Task: estimate the r²SCAN+rVV10 result for Mo2N(100) on a WC(10-10) substrate.
Answer: W_sep 5.97 J m⁻², shortest interatomic distance across the interface 2.15 angstrom and work function difference (Mo2N minus WC) -1.49 eV